β-Si3N4(0001) functionalized with NH2 at 6.0/nm² and NH at 6.0/nm², band of the twist of NH2 bonded to Hf and Si (mixed with the wag of NH2 bonded to Hf and Si; 2 modes per cell) at the reacting site before the step N-HfCl3* + NH3 → N-HfCl2(NH2)* + HCl (earlier: HfCl4 binds at N-H and loses Cl as HCl), cell covering 1.5 square nanometres
functional: r2SCAN+rVV10
remark: such values missed their lab check in r2SCAN+rVV10
intensity-weighted band center in the harmonic approximation: 973 1/cm
ν̃_harm with H replaced by ²H: 743 1/cm

clean NiAl(110) slab, C atom (in a molecule with no bond to the surface; bonded to 3 C and Ru; one of 2 alike) of intact adsorbed Ru(EtCp)2, adsorbed at an areal density of 1.08/nm²
functional: RPBE ΔSCF on r2SCAN+rVV10 geometries
remark: not checked against measurements; the hole is probably overscreened in this small cell
core-level C 1s binding-energy shift (relative to C bonded to 3 C and Ru in gaseous Ru(EtCp)2, after adding the adsorbate-free surface's work function): -0.56 eV